Formula, Functional, Remark, Result
Mn2Au (110) [I4/mmm]/Ni (111) [Fm-3m] junction, r2SCAN+rVV10, -, separation work 3.53 J/m²; shortest nearest-neighbor distance across the interface 2.35 Å; ΔΦ (Mn2Au relative to Ni) -0.447 eV
Pt (100) [Fm-3m]/CaSc2O4 (100) [Pnma] junction, r2SCAN+rVV10, this method failed a lab check: work of separation, separation work 1.40 J/m²